Calculated properties

crystal	case	theory	remark	Hf 4f BE shift vs. HfF4(g) (solid from E_F, gas from E_vac) [eV]
amorphous HfO2 sandwiched between two Pt(111) electrodes	Hf atom (bonded to 4 O at 1.94 to 2.14 Å and 1 Pt at 2.63 Å; 2.3 Å into the amorphous HfO2 from the electrode's outer plane) in a stack	r2SCAN ΔSCF	atoms' shifts narrowly missed their lab check; one small model of the interface; the stack has a lower, rebuilt form; the oxide's binding energies are probably too high	-9.90
monoclinic HfO2(010) between TiN(001) electrodes with 3.7 more O per nm²	Hf atom (bonded to 6 O at 2.06 to 2.19 Å; 2.6 Å from the defect's centre; 2.9 Å into the monoclinic HfO2(010) from the electrode's outer plane) at interstitial H (2.2 Å into the monoclinic HfO2(010) from the electrode's outer plane) in a stack	LAK ΔSCF on r2SCAN geometries	atoms' shifts narrowly missed their lab check; one small model of the interface; a final state screened by an electron from the metal, up to 1 eV under the poorly screened one; the oxide's binding energies are probably too high	-7.96
monoclinic HfO2(010) between W(110) electrodes with 5.6 more O per nm²	Hf atom (bonded to 6 O at 2.01 to 2.30 Å and 1 N at 2.26 Å; bonded to the added N; 2.7 Å into the monoclinic HfO2(010) from the electrode's outer plane) at interstitial N (1.7 Å into the monoclinic HfO2(010) from the electrode's outer plane) in a stack	LAK ΔSCF on r2SCAN geometries	atoms' shifts narrowly missed their lab check; one small model of the interface; atoms move off their sites; a final state screened by an electron from the metal, up to 1 eV under the poorly screened one; the oxide's binding energies are probably too high	-9.14
amorphous HfO2 between Ru(0001) electrodes	Hf atom (bonded to 5 O at 2.02 to 2.11 Å and 1 Ru at 2.82 Å; 2.7 Å into the amorphous HfO2 from the electrode's outer plane) in a stack	LAK ΔSCF on r2SCAN geometries	atoms' shifts narrowly missed their lab check; one small model of the interface; the stack has a lower, rebuilt form; the oxide's binding energies are probably too high	-9.34
TiN(111)–Hf0.5Zr0.5O2–TiN(111) sandwich structure with Hf0.5Zr0.5O2 in the orthorhombic phase	Hf atom (bonded to 5 O at 2.03 to 2.24 Å; 2.9 Å into the orthorhombic Hf0.5Zr0.5O2 from the electrode's outer plane that the polarization points away from) in a stack	PBEsol ΔSCF on r2SCAN geometries	atoms' shifts narrowly missed their lab check; one small model of the interface; the stack's own moments are left out; a final state screened by an electron from the metal, up to 1 eV under the poorly screened one; the oxide's binding energies are probably too high	-8.90
TaN(001)/m-HfO2(001)/TaN(001) stack	Hf atom (bonded to 5 O at 1.94 to 2.17 Å; 2.9 Å into the monoclinic HfO2(001) from the electrode's outer plane) in a stack	LAK ΔSCF on r2SCAN geometries	atoms' shifts narrowly missed their lab check; one small model of the interface; the stack has a lower, rebuilt form; a final state screened by an electron from the metal, up to 1 eV under the poorly screened one; the oxide's binding energies are probably too high	-8.62
metal-insulator-metal stack (monoclinic HfO2(010), Mo(110) electrodes, O excess of 5.6 atoms/nm²)	Hf atom (bonded to 7 O at 2.08 to 2.27 Å; 3.1 Å into the monoclinic HfO2(010) from the electrode's outer plane) in a stack	LAK ΔSCF on r2SCAN geometries	atoms' shifts narrowly missed their lab check; one small model of the interface; a final state screened by an electron from the metal, up to 1 eV under the poorly screened one; the oxide's binding energies are probably too high	-8.19